{"formula": "Al(acac)(CH3)(a) → Al(CH3)(a) + acac(a) on rhodium (100)", "case": "acac: acetylacetonate", "xc": "optB88-vdW//rev-vdW-DF2", "remark": "the same calculation in rev-vdW-DF2 missed its lab check", "forward activation barrier from the adsorbed reactant [eV]": 1.17}